Compound & System & Functional & Remark & Result \\
\hline
amorphous Al2O3 with 7.2 OH per nm² & tricarbonyl(trimethylenemethane)ruthenium adsorbed on a full inhibitor layer of butylphosphonic acid (bound by BuPO3H2 + OH* → PC4H10O3* + H2O; 5.4 per nm²), less one molecule per cell,, 1.11 nm² cell & transition-state theory on ωB97M-V//r2SCAN+rVV10 & not checked against measurements; one patch of a glass that a learned potential made; the reference layer relaxed to a lower form; the slab has a lower form; with estimated vibrations & molecular desorption activation energy from the local Arrhenius slope at 250 °C 0.54 eV; log10(k_des/s⁻¹) for molecular desorption at 150 °C 11.1; log10(k_des/s⁻¹) for molecular desorption at 250 °C 12.4 \\
bare Ru(0001) & (1,3-cyclohexadiene)(p-cymene)ruthenium adsorbed, 1.01 nm² cell & transition-state theory on r2SCAN+rVV10 & crowded by its periodic images; the adsorbed molecule has a nearly broken bond & molecular desorption activation energy from the local Arrhenius slope at 250 °C 3.45 eV; log10(A_des / s⁻¹) for molecular desorption at 250 °C 19.3; log10(k_des/s⁻¹) for molecular desorption at 150 °C -21.8; log10(k_des/s⁻¹) for molecular desorption at 250 °C -13.9; log10(k_des/s⁻¹) for molecular desorption at 350 °C -8.6; log10(k_des/s⁻¹) for molecular desorption at 450 °C -4.8 \\
a-Si3N4 surface bearing 4.3 NH2 groups and 4.3 NH groups per nm² & aniline adsorbed, 1.16 nm² cell & transition-state theory on ωB97M-V//r2SCAN+rVV10 & not checked against measurements; one patch of a glass that a learned potential made; the reference surface relaxed to a lower form; the slab has a lower form & molecular desorption activation energy from the local Arrhenius slope at 250 °C 0.80 eV; log10(k_des/s⁻¹) for molecular desorption at 150 °C 7.6; log10(k_des/s⁻¹) for molecular desorption at 250 °C 9.4; log10(k_des/s⁻¹) for molecular desorption at 350 °C 10.7; log10(k_des/s⁻¹) for molecular desorption at 450 °C 11.5 \\
amorphous SiO2 with 4.1 × 10¹⁴ F atoms/cm² & butanethiol adsorbed, 1.45 nm² cell & transition-state theory on rev-vdW-DF2//r2SCAN+rVV10 & not checked against measurements; one patch of a glass that a learned potential made; the slab has a lower form & molecular desorption activation energy from the local Arrhenius slope at 250 °C 0.45 eV; log10(k_des/s⁻¹) for molecular desorption at 150 °C 11.6; log10(k_des/s⁻¹) for molecular desorption at 250 °C 12.7 \\
hydroxylated m-ZrO2(-111) with 4.5 bridging OH/nm² & bis(ethylcyclopentadienyl)ruthenium adsorbed, 1.33 nm² cell & transition-state theory on optB88-vdW//r2SCAN+rVV10 & not checked against measurements & molecular desorption activation energy from the local Arrhenius slope at 250 °C 1.03 eV; log10(k_des/s⁻¹) for molecular desorption at 150 °C 5.5; log10(k_des/s⁻¹) for molecular desorption at 250 °C 7.9; log10(k_des/s⁻¹) for molecular desorption at 350 °C 9.4; log10(k_des/s⁻¹) for molecular desorption at 450 °C 10.6 \\
clean molybdenum (110) surface & MoOF4 adsorbed on a full inhibitor layer of (dimethylamino)trimethylsilane (bound by SiMe3(NMe2) → SiC5H14N* + ½ H2; 2.0 per nm²), less one molecule per cell,, 1.54 nm² cell & transition-state theory on optB88-vdW//r2SCAN+rVV10 & not checked against measurements; with estimated vibrations & molecular desorption activation energy from the local Arrhenius slope at 400 °C 3.84 eV; log10(k_des/s⁻¹) for molecular desorption at 250 °C -19.8; log10(k_des/s⁻¹) for molecular desorption at 400 °C -11.5; log10(k_des/s⁻¹) for molecular desorption at 550 °C -6.3 \\
pristine (100) surface of TiN & MoO2Cl2 adsorbed on a full inhibitor layer of HCOOH (bound by HCOOH → CHO2* + ½ H2; 5.6 per nm²), less one molecule per cell,, 1.78 nm² cell & transition-state theory on r2SCAN+rVV10 & not checked against measurements; with estimated vibrations & molecular desorption activation energy from the local Arrhenius slope at 400 °C 2.34 eV; log10(A_des / s⁻¹) for molecular desorption at 400 °C 19.1; log10(k_des/s⁻¹) for molecular desorption at 250 °C -3.5; log10(k_des/s⁻¹) for molecular desorption at 400 °C 1.6; log10(k_des/s⁻¹) for molecular desorption at 550 °C 4.7 \\
bare W(110) & (diisopropylamino)silane adsorbed on a full inhibitor layer of (dimethylamino)trimethylsilane (bound by SiMe3(NMe2) → SiC5H14N* + ½ H2; 2.0 per nm²), 1.48 nm² cell & transition-state theory on r2SCAN+rVV10 & not checked against measurements; the inhibitors move aside, over an unknown barrier; with estimated vibrations & molecular desorption activation energy from the local Arrhenius slope at 250 °C 1.28 eV; log10(A_des / s⁻¹) for molecular desorption at 250 °C 18.7; log10(k_des/s⁻¹) for molecular desorption at 150 °C 3.5; log10(k_des/s⁻¹) for molecular desorption at 250 °C 6.4; log10(k_des/s⁻¹) for molecular desorption at 350 °C 8.4 \\
a-HfO2 slab with 6.7 surface OH per nm² & bis(ethylcyclopentadienyl)ruthenium adsorbed on a full inhibitor layer of acetic acid (bound by AcOH + OH* → C2H3O2* + H2O; 6.7 per nm²), 1.19 nm² cell & transition-state theory on ωB97M-V//r2SCAN+rVV10 & not checked against measurements; one patch of a glass that a learned potential made; with estimated vibrations & molecular desorption activation energy from the local Arrhenius slope at 250 °C 0.75 eV; log10(k_des/s⁻¹) for molecular desorption at 150 °C 9.3; log10(k_des/s⁻¹) for molecular desorption at 250 °C 11.0; log10(k_des/s⁻¹) for molecular desorption at 350 °C 12.1 \\
a-Ta2O5 slab with 4.7 surface OH per nm² & bis(2,4-dimethylpentadienyl)ruthenium adsorbed, 1.27 nm² cell & transition-state theory on ωB97M-V//r2SCAN+rVV10 & not checked against measurements; one patch of a glass that a learned potential made; the slab has a lower form & molecular desorption activation energy from the local Arrhenius slope at 250 °C 1.36 eV; log10(k_des/s⁻¹) for molecular desorption at 150 °C 2.1; log10(k_des/s⁻¹) for molecular desorption at 250 °C 5.2; log10(k_des/s⁻¹) for molecular desorption at 350 °C 7.3; log10(k_des/s⁻¹) for molecular desorption at 450 °C 8.8 \\
Si(100) (2×1) reconstructed surface with every dimer atom capped by one H & RuO4 adsorbed, 1.18 nm² cell & transition-state theory on HSE06-D3(BJ)//r2SCAN+rVV10 & not checked against measurements; a lower, reacted state exists; an electron probably moves on adsorption & molecular desorption activation energy from the local Arrhenius slope at 250 °C 0.23 eV; log10(k_des/s⁻¹) for molecular desorption at 150 °C 12.3; log10(k_des/s⁻¹) for molecular desorption at 250 °C 12.9 \\
clean iridium (111) surface & MoOCl4 adsorbed, 1.02 nm² cell & transition-state theory on r2SCAN+rVV10 & a lower, reacted state exists; the adsorbed molecule has a nearly broken bond & molecular desorption activation energy from the local Arrhenius slope at 250 °C 3.34 eV; log10(A_des / s⁻¹) for molecular desorption at 250 °C 18.0; log10(k_des/s⁻¹) for molecular desorption at 150 °C -21.8; log10(k_des/s⁻¹) for molecular desorption at 250 °C -14.2; log10(k_des/s⁻¹) for molecular desorption at 350 °C -9.0; log10(k_des/s⁻¹) for molecular desorption at 450 °C -5.3 \\
model native oxide of Mo: a-MoO3, 4.1 OH nm⁻² & MoO2Cl2 adsorbed, 1.46 nm² cell & transition-state theory on rev-vdW-DF2//r2SCAN+rVV10 & not checked against measurements; one patch of a glass that a learned potential made & molecular desorption activation energy from the local Arrhenius slope at 250 °C 0.65 eV; log10(k_des/s⁻¹) for molecular desorption at 150 °C 9.9; log10(k_des/s⁻¹) for molecular desorption at 250 °C 11.4; log10(k_des/s⁻¹) for molecular desorption at 350 °C 12.4; log10(k_des/s⁻¹) for molecular desorption at 450 °C 13.0 \\
clean copper (111) surface & bis(ethylcyclopentadienyl)ruthenium adsorbed on a full inhibitor layer of methanesulfonic acid (bound by MeSO3H → CH3SO3* + ½ H2; 5.4 per nm²), less one molecule per cell,, 1.48 nm² cell & transition-state theory on r2SCAN+rVV10 & not checked against measurements; the reference layer relaxed to a lower form; with estimated vibrations & molecular desorption activation energy from the local Arrhenius slope at 250 °C 0.73 eV; log10(A_des / s⁻¹) for molecular desorption at 250 °C 18.2; log10(k_des/s⁻¹) for molecular desorption at 150 °C 9.6; log10(k_des/s⁻¹) for molecular desorption at 250 °C 11.2; log10(k_des/s⁻¹) for molecular desorption at 350 °C 12.3 \\
Co native oxide surface model: wurtzite CoO(0001), 5.7 OH/nm², all bridging & MoCl5 adsorbed on a full inhibitor layer of acetylacetone (enol) (bound by Hacac + OH* → C5H7O2* + H2O; 2.8 per nm²), less one molecule per cell,, 1.40 nm² cell & transition-state theory on HSE06-D3(BJ)//r2SCAN+rVV10 & not checked against measurements; a surface atom is drawn up, over an unknown barrier; its electronic state is in doubt; with estimated vibrations & molecular desorption activation energy from the local Arrhenius slope at 400 °C 4.91 eV; log10(k_des/s⁻¹) for molecular desorption at 250 °C -29.6; log10(k_des/s⁻¹) for molecular desorption at 400 °C -19.1; log10(k_des/s⁻¹) for molecular desorption at 550 °C -12.4 \\